First-principles data

Within optB88-vdW//rev-vdW-DF2, the splitting of N₂H₄* into 2 NH₂* on the iridium (211) facet bearing an acetylacetonate (acac) adlayer of 1.6 ligands per nm² (1.82 nm² cell, acac: acetylacetonate) (remark: the same calculation in rev-vdW-DF2 missed its lab check on clean surfaces' barriers; the layer has a lower arrangement that the search missed; the layer rearranges into a higher form than its reference, and a lower one may exist; the search may have missed a lower arrangement of the layer; the clean surface's cell may differ in width) is found to have a ΔΔE_TS (covered − clean, each vs. gas phase) of 0.00 eV.